First-principles data

When LiAl (lithium aluminide) (R-3m) (under +2% of biaxial strain in the (111) plane) is calculated with DFT-PBEsol, the density of states within about 0.4 eV of the Fermi level is 0.172 states/eV per atom.
We ran DFT (LDA) on a Nb atom occupying a W lattice site in Ta₂W₂CN₃ (Cmm2) (1 in 8) (remark: doubtful) and found that its density of states within about 0.4 eV of the Fermi level is 0.188 states/eV per atom.
When Ru₃Ir (P-3m1) is calculated with vdW-DF-cx, the density of states within about 0.4 eV of the Fermi level is 0.868 states/eV per atom.
We ran PBE+D3(BJ) on β-tin silicon (remark: doubtful: the k-mesh, or the interpolation on it, may be too coarse) and found that its density of states within about 0.4 eV of the Fermi level is 0.374 states/eV per atom.
When WMoGeSi₃ (P4mm) (under +2% of biaxial strain in the (001) plane) is calculated with DFT (LDA), the density of states within about 0.4 eV of the Fermi level is 0.154 states/eV per atom.
We ran DFT-r2SCAN on a Mg atom occupying a Ni lattice site (4-fold site) in Ni₃S₄ (trinickel tetrasulfide) (I4₁/amd) (1 in 12) and found that its density of states within about 0.4 eV of the Fermi level is 0.594 states/eV per atom.
We ran DFT-PBE on a neutral O vacancy (next to 2 Hf and 1 Ir) in HfRu2IrO8 (Pmmm) (24-atom cell) and found that its density of states within about 0.4 eV of the Fermi level is 0.601 states/eV per atom.
When a neutral Si vacancy (site 1 of 4) in ordered W₀.₇₅Mo₀.₂₅Si₂ (P2/m) (24-atom cell) is calculated with DFT-PBEsol, the density of states within about 0.4 eV of the Fermi level is 0.367 states/eV per atom.
We ran r²SCAN+rVV10 on a Cr atom occupying a Re lattice site in Ti₂ReB₂ (P4/mbm) (1 in 6) and found that its density of states within about 0.4 eV of the Fermi level is 0.308 states/eV per atom.
When a Pb atom occupying a Mg lattice site in MgAl₃B₈ (P6/mmm) (1 in 4) is calculated with DFT-PBE (remark: doubtful: the k-mesh, or the interpolation on it, may be too coarse), the density of states within about 0.4 eV of the Fermi level is 0.129 states/eV per atom.
When Pd6ZnHg (P-6m2) is calculated with DFT-PBEsol (remark: doubtful), the density of states within about 0.4 eV of the Fermi level is 0.804 states/eV per atom.
When CdPd₅Au₃In₃Sn₃ (P31m) (far pair) is calculated with LAK, the density of states within about 0.4 eV of the Fermi level is 0.320 states/eV per atom.
We ran LAK on ordered Ba₀.₂Sr₀.₈ (R-3m) and found that its density of states within about 0.4 eV of the Fermi level is 1.173 states/eV per atom.
We ran DFT-PBEsol on a neutral interstitial C atom in PdAu (R-3m) (under +0.75% of biaxial strain in the (0001) plane ({111} on the underlying cubic axes), 32-atom cell) (remark: doubtful: the average over energy may be far from the value at the Fermi level itself, and can even change the other way) and found that its density of states within about 0.4 eV of the Fermi level is 0.549 states/eV per atom.
We ran DFT (LDA) on Au substituting for Pd in LaPd2As2 (I4/mmm) (1 in 10) and found that its density of states within about 0.4 eV of the Fermi level is 0.356 states/eV per atom.
When a neutral Na vacancy (site 3 of 3) in Na₂IrO₃ (sodium iridate) (C2/m) (36-atom cell) is calculated with DFT-PBEsol, the density of states within about 0.4 eV of the Fermi level is 0.491 states/eV per atom, the spin polarisation near the Fermi level is -29.18 %, the net spin moment of the cell is 6.449 μB and the largest spin moment on one atom is 0.475 μB.